Computed values

Within r2SCAN+rVV10, tetragonal (P42/nmc) ZrO2 with Ba on 3.12% of the cation sites and compensating vacancies on 1.56% of the O sites (clamped to the polar phase's (111) plane at +1% biaxial strain, in its own lowest orientation, one quasi-random Zr31BaO63 cell) (remark: this method missed its lab check; the tetragonal cell is distorted, and is tetragonal only on average) is found to have a mean static relative permittivity at constant strain of 33.0, a static permittivity normal to the film at fixed strain, with its fourfold axis at about 55° to the film's normal of 30.5, a lowest eigenvalue of the clamped static dielectric tensor of 22.8, an intermediate principal value of the clamped static dielectric tensor of 34.5 and a highest principal component of the static clamped-strain permittivity of 41.8.
Within transition-state theory on HSE06-D3(BJ)//r2SCAN+rVV10, tetrakis(dimethylamido)molybdenum adsorbed on a full inhibitor layer of (dimethylamino)trimethylsilane (bound by SiMe3(NMe2) + H* → SiC3H9* + C2H7N; 2.7 per nm²) on amorphous Al2O3 with 7.2 OH per nm² (1.11 nm² cell) (remark: not checked against measurements; one patch of a glass that a learned potential made; the slab has a lower form; with estimated vibrations) is found to have a log10 k_des (k_des in s⁻¹) for desorption of the intact molecule at 150 °C of 11.0 and a log10 k_des (k_des in s⁻¹) for desorption of the intact molecule at 250 °C of 12.5.
An oxygen vacancy defect (Vac_O) in sinoite (Si2N2O) (μ_tot(q = 0) = 0 μB, μ_tot(q = -1) = 1 μB) was studied in HISS (remark: such values missed their lab check), where its emission linewidth at 0 K for hole capture by the -1 charge state equals 0.69 eV.
gaseous WMe4⁺ (cation of: tetramethyltungsten) was studied in ωB97M-V//ωB97X-D3(BJ), where its spin degeneracy of the electronic ground state equals 2.
Within PBEsol ΔSCF on r2SCAN+rVV10 geometries, an O atom (in CO; bonded to C, and to Zn of the surface) of reacted CO (turned into CHO2 (with OH from the slab, on In and Zn)) on amorphous InGaZnO4 with 6.9 OH per nm² (coverage 0.86 per nm²) (remark: not checked against measurements; one small patch, and a learned potential made the glass; the surface is metastable, as it has a lower form; other products may be lower) is found to have a ΔEB(O 1s) relative to C-bonded O in CO gas of -5.50 eV.
The reaction RuO4 → RuO4* (with its Ru=O added across a bond of the surface's Si, which opens) on a-SiO2 substrate with 4.1 Si-CH3 sites per square nanometre (simulation cell cross-section 1.45 nm²) was studied in r2SCAN+rVV10 (remark: this method missed its lab check on barriers; a lower, reacted state exists; may include the release of crowding strain; one patch of a glass that a learned potential made; the slab may have a lower form), where its activation barrier relative to the adsorbed state equals 1.86 eV.
a polar o-phase (Pca21) ZrO2 (100) film with 5 layers of metal ions and vacuum on both sides (polar axis along c, clean surfaces) was studied in one-shot HSE06 on r2SCAN+rVV10 orbitals and geometries (remark: this method missed its lab check; it may have no barrier to the lower form; only metastable; the k-mesh can miss a band edge), where its ionisation potential from the bulk valence band maximum averaged over the two faces equals 8.52 eV.
Ge-doped m-Hf0.5Zr0.5O2 (P21/c), 9.38 cat% Ge (0 GPa, Zr15Hf14Ge3O64 quasirandom supercell, single configuration) was studied in DFT-LDA (remark: not checked against measurements), where its calculated bandgap energy (counting any defect levels) equals 3.55 eV.
Within ωB97X-D3(BJ), gaseous InF2(OH)⁺ (doublet, cation of: difluoro(hydroxo)indium) is found to have a net atomic charge of indium in the Hirshfeld scheme of 1.18 e, a q_Hirshfeld per F atom of -0.24 e, a Hirshfeld charge on the hydroxyl group of 0.29 e, a spin population (Hirshfeld) of the indium atom of 0.02, a Hirshfeld spin population on each F atom of 0.00 and a Hirshfeld Nα − Nβ for the hydroxo ligand of 0.98.
Within r2SCAN+rVV10, H-covered RuAl(110) at a coverage of 1.0 H atoms/nm², starting from the clean surface (1.00 nm^2 surface supercell) (remark: r2SCAN+rVV10's magnetism here may be an artefact) is found to have a number of cleaved back bonds in the supercell of 0.0.
an isolated pair of neutral Mn and Pb atoms (lowest electronic state found, spin-unrestricted) was studied in scalar-relativistic r2SCAN, where its ⟨S²⟩(R = 0.35 Å) equals 0.75, its ⟨S²⟩(R = 0.4 Å) equals 0.76, its ⟨S²⟩(R = 0.45 Å) equals 0.76, its ⟨S²⟩(R = 0.5 Å) equals 0.75, its ⟨S²⟩(R = 0.6 Å) equals 0.76 and its ⟨S²⟩(R = 0.7 Å) equals 0.77.
Within GGA-PBEsol, C substituting for Si at the coincidence interface of Si-terminated CoSi2(111) with Si-terminated 3C-SiC(111) (one solute atom per 1.10 nm², matched at 9:13 surface cells, rotated by 13.9°, SiC strained by 1.5% and 1.5%) (remark: the same calculation in r2SCAN missed its lab check; an idealized interface, with no sites tried inside the SiC) is found to have a free-surface minus interface segregation energy per solute atom (Rice-Wang, negative = embrittling), with the solute on the CoSi2 fracture surface of 0.76 eV.
Within r²SCAN, an O vacancy in amorphous In-Ga-Zn oxide (In:Ga:Zn = 2:3:1) (174-atom sample no. 8) (remark: a learned potential made the glass; not checked against measurements) is found to have an average relative energy across all O sites, each only locally relaxed, with the most stable configuration found as zero, charge +2 of 1.62 eV and a std. dev. of the energy over all O sites, charge +2, locally relaxed structures of 0.71 eV.
Within r2SCAN + Landauer transport, grain-boundary Mn in fcc Cu (Σ13 symmetric tilt, plane (510), axis [001]) (substitutional at Cu site, 3.07 solute atoms/nm²) (remark: this method missed its lab check on pure metals' clean boundaries; what a magnetic solute adds depends strongly on the functional; may not be converged) is found to have a change in specific resistance relative to the clean grain boundary of 0.037 fΩ m², an AR of 0.149 fΩ m², an average reflection probability R of 14.4 % and an area-normalized Landauer conductance of 0.9667 ×10¹⁵ S/m².
Within HSE06 on r2SCAN geometries, a Ga atom (neighbours O at 1.81, 1.82 and 1.84 Å; H at 1.65 Å; nearest metal In at 3.10 Å; 1.65 Å from the defect) at an O vacancy holding one H (charge +1; as H on metal; the missing O was bonded to 1 In, 1 Ga and 1 Zn; nearest metals Ga at 1.8 Å, In at 2.0 Å, Zn at 2.8 Å, In at 3.4 Å and Zn at 3.7 Å) in amorphous 5:1:6 indium-gallium-zinc oxide (remark: such values missed their lab check; a learned potential made the glass) is found to have a ⁷¹Ga quadrupolar coupling constant C_Q of 14.7 MHz and a ηQ of 0.81.
The initial uptake of WF6 after the inhibitor acetic acid (100 Pa; a full layer wherever it stays) on clean TiN(100) vs. a-Al2O3 with 7.2 OH/nm² (10 Pa precursor partial pressure) was studied in transition-state theory on r2SCAN+rVV10 (no better than guessing on published processes) (remark: this method missed its lab check on sticking probabilities; first steps on ideal surfaces, not a film's selectivity; one patch of a glass that a learned potential made; the limits are for a further step that takes 1 s or no time; the slab has a lower form; this approach missed its lab check on selectivity; uptake on TiN(100) is rough), where its lower-bound log₁₀ uptake-rate ratio, TiN(100)/Al2O3, at 250 °C equals 3.6 and its upper limit of log10 of the uptake rate on TiN(100) over that on Al2O3 at 250 °C equals 17.0.
Within r²SCAN, an O atom (bonded to 2 In and 1 Zn; 3.37 Å from the defect) at an O vacancy holding one H (charge -1; as H on metal; the missing O was bonded to 3 In and 1 Zn; nearest metals In at 1.7 Å, In at 2.3 Å, In at 2.5 Å, In at 2.5 Å and Zn at 3.5 Å) in a-In-Zn-O (cation ratio In:Zn = 1:1) (remark: not checked against measurements; a learned potential made the glass; it may ionize in a larger cell; metals trap two of the electrons, and in HSE06 such forms are almost never as stable as charge +1; without the cell's charged background, about 0.2 eV higher per unit of positive charge; with the core hole its sign may differ) is found to have an initial-state O 1s binding energy relative to the average for oxygen in the defect-free film of 0.12 eV and a ΔEB(O 1s, initial state) with respect to the same site in the defect-free cell of -0.18 eV.
Within rev-vdW-DF2, the decomposition of adsorbed Al(CH3CH(CH2)CH3)Cl to adsorbed AlCl and CH3CH(CH2)CH3 on the Al/Rh termination of RhAl(110) (remark: this method missed its lab check) is found to have an Ea from the adsorbed reactant of 0.45 eV.
Within r2SCAN on r2SCAN+rVV10 geometries, a surface Al atom (bonded to 9 Al, and to Cl of the adsorbate; 0.3 Å above the adsorbate-free surface's top heavy atom) beside intact adsorbed AlMe2Cl on bare Al(111) slab (0.91 nm⁻² coverage) is found to have an atoms-in-molecules (AIM) charge on Al in the ground state of 0.51 e and a QTAIM charge of Al in the presence of the core hole, including the hole's charge of -0.72 e.
Within PBEsol (partly with r2SCAN force constants) + T-matrix and Boltzmann transport, gold at the silicon position (Au_Si) in 3C-SiC (F-43m, no. 216) (1×10^20 uncharged defects per cm³, each with 3 unpaired electrons) (remark: the same calculation in r2SCAN missed its lab check; leaves out scattering by the defect's spin or reorientation; from a small supercell, whose images affect the defect strongly) is found to have an average phonon-defect scattering rate at 2 THz due to the mass difference only of 4.8 ns⁻¹, an average phonon-defect scattering rate at 3 THz due to the mass difference only of 77 ns⁻¹, an average phonon-defect scattering rate at 4 THz due to the mass difference only of 800 ns⁻¹, an average phonon-defect scattering rate at 6 THz due to the mass difference only of 110 ns⁻¹, an average phonon-defect scattering rate at 8 THz due to the mass difference only of 64 ns⁻¹ and an average phonon-defect scattering rate at 12 THz due to the mass difference only of 69 ns⁻¹.
the reaction Mo((CH3)3CN)2(N(CH3)2)2* → Mo((CH3)3CN)2(N(CH3)2)* + N(CH3)2* on Mo(110) precovered with 4.6 NH per nm² (cell cross-section 1.75 nm^2) was studied in harmonic transition-state theory on r2SCAN+rVV10//rev-vdW-DF2 (remark: the same calculation in rev-vdW-DF2 missed its lab check on clean surfaces' barriers; may be too fast, as any rise to the separated fragments isn't counted), where its log10 k_fwd (s⁻¹) at 200 °C equals 8.5, its log10 k_fwd (s⁻¹) at 300 °C equals 9.3, its log10 k_fwd (s⁻¹) at 400 °C equals 9.9 and its decadic logarithm of the reactive sticking coefficient at 300 °C in the absence of blocking by the layer equals 0.0.
Within PBE0-D3(BJ)//ωB97X-D3(BJ), the gas-phase dissociative electron attachment e⁻ + TiF2(OH)2 → TiF2(OH)⁻ + OH (remark: not checked against measurements) is found to have a thermodynamic threshold (T = 0 K) of 3.86 eV.
Within RPBE-D3//r2SCAN+rVV10, aniline adsorbed on bare Si0.5Ge0.5(100), with buckled dimers (p(2×2)) (coverage 0.82 per nm², intact) (remark: the same calculation in r2SCAN+rVV10 missed its lab check; one random arrangement of the alloy) is found to have an adsorption energy (negative if bound) of -1.25 eV.
the reaction Sc(Cp)* + H* → Sc* + CpH* on Al/Sc-terminated Al3Sc(111) was studied in optB88-vdW//rev-vdW-DF2 (remark: this method puts whole depositions too far uphill), where its ΔE of reaction with adsorbates at infinite separation equals 2.13 eV.
The reaction [C4H9S]* + Ru(EtCp)2 → EtCp* + [C4H9S]Ru(EtCp) (Ru(EtCp)2 = bis(ethylcyclopentadienyl)ruthenium) at a full inhibitor layer of butanethiol (bound by BuSH → C4H9S* + ½ H2; 6.1 per nm²), less one molecule per cell, on Co(0001) (clean surface) (1.47 nm² supercell, gas pressure 10 Pa) was studied in transition-state theory on r2SCAN+rVV10 (remark: not checked against measurements; a structure isn't fully relaxed; an inhibitor lifts off the surface, over an unknown barrier; from a constrained structure, not a true saddle; the final products' energy is unknown; with estimated vibrations), where its common logarithm of the net per-site reaction rate in s⁻¹ at 150 °C, competition from other reactions ignored equals -39.1, its common logarithm of the net per-site reaction rate in s⁻¹ at 250 °C, competition from other reactions ignored equals -31.9 and its common logarithm of the net per-site reaction rate in s⁻¹ at 350 °C, competition from other reactions ignored equals -26.9.
Within HSE06 ΔSCF on r2SCAN geometries, an O atom (of a hydroxyl; neighbours In at 2.12 Å (which has 6 O), In at 2.12 Å (5 O); H at 0.992 Å; 0.99 Å from the defect) at interstitial H (charge -1; as a hydroxyl; nearest metals In at 2.6 Å, In at 2.6 Å, In at 2.6 Å, In at 2.7 Å and In at 3.4 Å) in amorphous 10:1:1 indium-gallium-zinc oxide (remark: a learned potential made the glass; it may ionize in a larger cell; metals trap two of the electrons, and in HSE06 such forms are almost never as stable as charge +1; without the cell's charged background, about 0.2 eV higher per unit of positive charge) is found to have an oxygen 1s core-level binding energy minus its mean value in the film without defects of 1.08 eV.
an O vacancy in amorphous Ga-Zn oxide (Ga:Zn = 5:1) (mean over samples) was studied in HSE06 (relaxed in HSE06) + transition-state theory with r2SCAN prefactors (remark: a learned potential made the glass; not checked against measurements), where its Ea from an Arrhenius fit of the defect diffusivity over 100–400 °C, charge state +2 equals 1.63 eV.
Interstitial Li in β-MoSi2 (P6222) was studied in DD-RSH-CAM + a hydrogenic model with r2SCAN's band mass (remark: an unsure finite-size correction; a lower state may be missing; this method missed its lab check), where its transition level ε(+1/0) measured from the VBM equals 0.36 eV and its transition level ε(+1/0) measured down from the CBM equals 0.00 eV.
Within GGA-PBEsol, the Σ49 (853)[-111] symmetric tilt grain boundary in diamond-cubic Si (remark: from thin grains and few k-points, so it can be tenths of an eV off; a lower structure may exist; may depend on the cell's size) is found to have a highest occupied level relative to the bulk valence band maximum of -0.11 eV and a lowest empty level relative to the bottom of the bulk conduction band of 0.15 eV.
Within r²SCAN, the carbon-nitrogen pair (C_O–N_O) in beta-Ga2O3 (charge -1, at a 3-fold site of O, C1 but nearly Cs symmetry, local vibrational mode: the 2nd highest of 2, shared by the defect's C and N) (remark: may lie within the host's longitudinal optical band) is found to have a fraction of the mode's kinetic energy localized on the defect's C atom of 0.59 and a fraction of the mode's kinetic energy localized on the defect's N atom of 0.33.
Within r2SCAN+rVV10, tricarbonyl(2,3-dimethylbutadiene)ruthenium adsorbed on a full inhibitor layer of acetylacetone (enol) (bound by Hacac → C5H7O2* + ½ H2; 3.4 per nm²), less one molecule per cell, on clean TiN (100) facet (simulation cell cross-section 1.78 nm²) (remark: its electronic state is in doubt) is found to have a shortest H(molecule)–H(inhibitor) distance of 2.26 Å, a height of the precursor's Ru relative to the undisturbed layer's topmost non-H atom of 3.7 Å and an adsorbate net charge from Bader analysis of -0.01 e.
Within HSE, cerium at the magnesium position (Ce_Mg) in MgO (Fm-3m, no. 225) (net charge +2 e) is found to have a d_Ce–O (6 nearest O) of 2.17 Å and a radial force constant kr between Ce and each of its 6 nearest O neighbours of 8.7 eV/Å².